DFT results

Task: estimate the r2SCAN result for Fe dissolved in cobalt disilicide (space group Fm-3m) (chemical potentials bounded by the elemental phases or spontaneous vacancy formation, competing compounds not considered) (remark: this method missed its lab check; this route is in doubt).
Answer: equilibrium activation energy of diffusion by Co vacancies, from its most stable site (Co-rich) 5.62 eV and equilibrium activation energy of diffusion by Co vacancies, from its most stable site (Si-rich) 3.16 eV